According to PBE0, monoclinic In5AlP2As4 (space group Pm) has a calculated electronic band gap of 1.48 eV.